First-principles data

diamond (C), Al_C–Vac_C center, charge -2, spin 1/2, about C2h symmetry, nucleus: C with 4 C at 1.53 to 1.55 Å, 2.45 Å from the atom with the most spin, mean of 4 alike by DD-PBE0 on HSE06 geometries -> isotropic ¹³C hyperfine coupling a 7.12 MHz, axial ¹³C hyperfine coupling b (A∥ = a + 2b) 1.76 MHz, net spin on the atom (in its Voronoi cell) 0.011 electrons
4H-SiC in P63mc, Be on Si's site next to Cl on C's site, 4H polytype, charge 0, spin 1/2, on the hexagonal site of C and the quasi-cubic site of Si, about C1 symmetry, nucleus: C with 4 Si at 1.83 to 1.90 Å, 1.83 Å from the atom with the most spin, the higher in isotropic coupling's size of 2 such by PBEsol on HSE06 geometries -> isotropic ¹³C hyperfine coupling a 23.6 MHz, axial ¹³C hyperfine coupling b (A∥ = a + 2b) 1.84 MHz, net spin on the atom (in its Voronoi cell) 0.031 electrons